Simulation summary

- MoSeTe (P6̄m2): rev-vdW-DF2 volume 23 Å³/atom